Computed values

| compound | space group | experimental value | method | E$_f$ [eV per atom] |
|---|---|---|---|---|
| ZrO(OH)$_2$ | No. 14 | ZrO(OH)2 (phase not stated): formation enthalpy = -337 kcal/mol, or -2.44 eV/atom (298 K) | PBE0 | -2.28 |
| ZnBe$_4$PoTe$_4$ | No. 160 | - | DFT-r2SCAN | -0.40 |